Simulation summary

We ran PBEsol+DMFT on Cu1 Ti2 Zn1 (Cmmm) and found that its largest paramagnetic-state d-shell local moment at long times is 0.480 Bohr magnetons, its maximum equal-time d-shell moment is 1.757 Bohr magnetons and its quasiparticle mass renormalization is 1.452.
We ran PBEsol+DMFT on Mo1 Pt1 Rh2 (Cmmm) and found that its largest paramagnetic-state d-shell local moment at long times is 0.331 Bohr magnetons, its maximum equal-time d-shell moment is 1.826 Bohr magnetons and its quasiparticle mass renormalization is 1.199.
When O1 Ti2 (P4_2/mnm) (in the Zr2O lattice) is calculated with PBEsol+DMFT, the largest paramagnetic-state d-shell local moment at long times is 0.293 Bohr magnetons, the maximum equal-time d-shell moment is 1.641 Bohr magnetons and the quasiparticle mass renormalization is 1.442.
When Fe2 Ga3 Mn1 (Cmmm) is calculated with PBEsol+DMFT, the largest paramagnetic-state d-shell local moment at long times is 2.834 Bohr magnetons and the maximum equal-time d-shell moment is 3.154 Bohr magnetons.